DFT results

Crystal & Symmetry & Case & Theory & Remark & Result \\
\hline
HfMoN$_2$ & #156 & $\mathrm{W_{Hf}}$ defect, 1 out of 9 & SevenNet-l3i5 (machine-learned potential) & - & substitution energy 4.0 eV \\
hcp Sr & P63/mmc & (10-10) surface, 7.2 Å film & optB86b-vdW & doubtful & near-Fermi-level density of states (DOS, window half-width ≈ 0.2 eV) 1.377 states/eV per atom \\